| Compound | Case | Theory | Remark | Result |
|---|---|---|---|---|
| α-cristobalite SiO2(101) with 2.4 OSiMe3 and 2.4 OH per nm² | S atom (in Cl2OS; bonded to O and 2 Cl, and to C of the surface) of reacted SOCl2 (turned into CH3Cl2OS (with CH3 from the slab, on Si)), coverage 0.61 per nm² | r2SCAN on r2SCAN+rVV10 geometries | one of several forms of this termination; other products may be lower; less sure, as electrons probably drifted into a level that the hole pulls down | S Bader charge (core-hole state, incl. hole charge) 0.72 e; Bader electron gain ΔN of the adsorbate in response to core ionization (overestimates the transferred charge) 0.54 |
| fluorinated monoclinic HfO2(-111), with 18.3 F per nm² | surface F atom (bonded to 2 Hf; 0.2 Å below the adsorbate-free surface's top heavy atom; one of 3 alike) beside intact adsorbed SiH(NMe2)3, coverage 0.76 per nm² | PBEsol ΔSCF on r2SCAN+rVV10 geometries | its lab check passed, but had no case like this; the surface is metastable, as it has a lower form; a bond of the surface opens | F 1s binding energy (referenced to the vacuum level of the adsorbate-free surface, calibrated to one measured line) 692.66 eV |
| Si(100)-(2×1), with one F on each dimer atom | C atom (bonded to 3 H and Al; one of 2 alike) of intact adsorbed AlMe2Cl, coverage 0.85 per nm² | HSE06 ΔSCF on r2SCAN+rVV10 geometries | its lab check passed, but had no case like this; at best metastable, as a reacted form is lower | C 1s binding energy (referenced to the vacuum level of the adsorbate-free surface, calibrated to one measured line) 289.11 eV |
| theta-alumina | (V_{O} + Hf_{Al}) complex, charge 0, spin 1/2, on the Al site with 6 O at a mean 1.93 Å and the O site with 3 Al at a mean 1.79 Å, about Cs symmetry, nucleus: Al with 4 O at 1.74 to 1.80 Å, 5.07 Å from the atom with the most spin, mean of 2 alike | HSE06 | the isotropic part lacks core polarization | ²⁷Al Fermi contact coupling A_iso 13.7 MHz; ²⁷Al anisotropic hyperfine constant b (A∥ = a + 2b) 1.01 MHz |